First-principles data

Compound; Space group; Functional; Result
vacancy-ordered double perovskite cesium hexaiodotellurate(IV); -; r2SCAN+rVV10; E_form -0.95 eV atom⁻¹
lanthanum gallium garnet; #6; DFT-HSE06; mean atomic volume 11.8 A^3/atom